Calculated properties

Task: estimate the DFT (r2SCAN) result for LaScMn2Si2C (space group Cm).
Answer: magnetisation 0.004 T and spin polarisation at Fermi level 8 %

Q: What does r2SCAN+rVV10 give for C26H26Cd2N4O10 (space group P-1)?
A: The elastic constant (C44) is 5.6 GPa, the elastic constant (C55) is 15.5 GPa, the elastic constant (C66) is 6.9 GPa, the elastic constant (C14) is 0.7 GPa, the elastic constant (C15) is 8.0 GPa and the elastic constant (C16) is -5.1 GPa.

Task: estimate the r2SCAN shifted to the HSE06 gap result for Sc2Ti2O5S2 (space group I4/mmm).
Answer: refractive index at 589 nm (across c) 2.73 and refractive index at 589 nm (along c) 2.76

Q: What does r2SCAN+rVV10 give for La5Co2Te2 (lanthanum cobalt telluride) (space group Cmcm)?
A: The sizes of spin moments (with spin-orbit coupling, Co) is 1.57 μB.

Q: What does DFT (r2SCAN) give for ScHf2Ir4Zn intermetallic (space group R-3m)?
A: The plasma frequency is 4.21 eV, the rms Fermi velocity is 5.24 ×10⁵ m/s, the resistivity times mean free path is 15.5 ×10⁻¹⁶ Ω m², the lowest plasma frequency is 4.18 eV, the highest plasma frequency is 4.26 eV and the resistivity times mean free path along best axis is 14.9 ×10⁻¹⁶ Ω m².

Q: What does r2SCAN+U give for In3CrF6 (indium chromium fluoride) (space group R-3)?
A: The electrons per atom (filled shells, In 5s) is 1.6, the band centre from the valence band top (filled shells, In 5s) is -2.65 eV, the electrons per atom (filled shells, In 5p) is 0.7, the band centre from the valence band top (filled shells, In 5p) is -4.03 eV, the electrons per atom (filled shells, Cr 3d) is 3.9 and the band centre from the valence band top (filled shells, Cr 3d) is -3.73 eV.

Task: estimate the DFT (r2SCAN) result for Y2Pd3Ge4 (yttrium palladium germanide) (space group Cmce).
Answer: electrons per atom (filled shells, Y 4d) 2.2, band centre from the Fermi level (filled shells, Y 4d) -2.68 eV, electrons per atom (filled shells, Pd 4d) 9.2, band centre from the Fermi level (filled shells, Pd 4d) -3.77 eV, electrons per atom (filled shells, Ge 4s) 1.4 and band centre from the Fermi level (filled shells, Ge 4s) -8.88 eV

Q: What does hybrid DFT (HSE06) give for Na3InCl6 (sodium indium chloride) (space group P-31c)?
A: The calculated band gap is 5.39 eV.

Q: What does DFT (r2SCAN) give for MgNb2Pt9 intermetallic (space group P4/mmm)?
A: The reflectance (450 nm) is 62 %, the reflectance (550 nm) is 58 %, the reflectance (633 nm) is 58 % and the reflectance (650 nm) is 59 %.

Q: What does DFT (r2SCAN) give for Sr2AlGe2 (strontium aluminum germanide) (space group C2/m)?
A: The reflectance (450 nm) is 43 %, the reflectance (550 nm) is 42 %, the reflectance (633 nm) is 40 % and the reflectance (650 nm) is 39 %.

Q: What does DFT (r2SCAN) give for Ta5Nb4In2 intermetallic (space group C2/m)?
A: The field gradient Vzz (In) is 3.88 ×10²¹ V/m², the field gradient's asymmetry (In) is 0.67, the quadrupole coupling size (In) is 72.4 MHz and the highest NQR line (In) is 11.6 MHz.

Task: estimate the r2SCAN shifted to the HSE06 gap result for YScO3 (yttrium orthoscandate) (space group Imma).
Answer: refractive index at 589 nm (along a) 2.03, refractive index at 589 nm (along b) 2.02 and refractive index at 589 nm (along c) 2.08